ligand transfer from Al(CH₃CH(CH₂)CH₃)3Br* to TaBr₄* giving Al(CH₃CH(CH₂)CH₃)2Br* and Ta(CH₃CH(CH₂)CH₃)Br₄* on Al-terminated Al₃Ta(110)
functional: r2SCAN+rVV10//rev-vdW-DF2
remark: this method puts whole depositions too far uphill
ΔE_rxn (species adsorbed separately): 0.32 eV